Task: estimate the PBEsol result for rhombohedral Mg3Al2O6 [R3m, rhombohedral].
Answer: volume 10.5 Å3/atom

Task: estimate the vdW-DF-C09 result for WO3 [Pm-3m] (-3% uniaxial strain along [110], other dimensions held).
Answer: frequency of the lowest Γ-point optical mode (negative values denote imaginary frequencies) -287.2 cm^-1

Task: estimate the LDA result for monoclinic BeCd4Zn3Te8 [Pm, monoclinic] (biaxially strained by +2% in the (100) plane).
Answer: electron band mass 0.08 mₑ

Q: What does LAK give for rhombohedral Hf2WTi2C5 [R3m, rhombohedral]?
A: The calculated band gap is 0.00 eV.

Q: What does LDA give for a two-dimensional (2D) nanosheet of GeSb2Se2Te2?
A: The electron band mass is 0.10 mₑ.

Q: What does PBE give for Ti3VO8 [P-4m2] (+0.8% uniaxial strain along [001]) (remark: doubtful)?
A: The mean density of states in a window of roughly ±0.4 eV centred on EF is 0.243 states/eV per atom and the spin polarization near the Fermi level is 88.44 %.

Task: estimate the AM05 result for monoclinic GaAl2BN4 [Pm, monoclinic].
Answer: electron band mass 0.31 mₑ

Task: estimate the PBE result for tetragonal Fe2PtPd [P4/mmm, tetragonal] ((110)-layered antiferromagnetic order).
Answer: D_calc 12.30 g cm⁻³ and mean nearest-neighbour (NN) spacing 2.658 angstrom

Task: estimate the PBE result for orthorhombic CaMgAsI [Pmm2, orthorhombic].
Answer: electron band mass 0.21 mₑ

Task: estimate the PW91 result for Bi2FeAlO6 [R3] (+1% uniaxial strain along [0001]).
Answer: maximum atom-resolved spin moment 3.886 μ_B

Task: estimate the LDA result for 10H-ZnS [P63mc].
Answer: calculated band gap 2.22 eV
As measured, ZnS (phase not stated) has a band gap of 3.7 eV (0 K).

Q: What does LAK give for hexagonal SrAuBi [P6_3/mmc, hexagonal] (remark: doubtful: it includes the strain energy of another functional's geometry)?
A: The ΔHf is -0.75 eV per atom.

Q: What does r2SCAN give for hexagonal Nb2CrN3 [P-6m2, hexagonal]?
A: The volume is 10.0 Å3/atom.

Q: What does PBE give for monoclinic Ru2PtIrSi4 [Pm, monoclinic]?
A: The D_calc is 10.35 g cm⁻³, the mean nearest-neighbour (NN) spacing is 2.435 angstrom, the lattice parameter a is 5.680 angstrom, the unit-cell parameter b is 3.077 angstrom, the cell length c is 6.438 angstrom and the angle β between the conventional lattice vectors a and c is 90.07 degrees.

Task: estimate the PBE result for triclinic ordered Sc0.5In0.5N [P-1, triclinic].
Answer: D_calc 6.331 g cm⁻³, mean nearest-neighbour (NN) spacing 2.273 angstrom, lattice parameter a 5.670 angstrom, unit-cell parameter b 6.518 angstrom and cell length c 6.527 angstrom

Q: What does PET-OMAD-S (machine-learned potential) give for hexagonal Ga2AlSb3 [P6_3mc, hexagonal]?
A: The relative energy taking the P3m1 atomic ordering with 17% unlike-species pairs as zero is 0.766 meV per atom.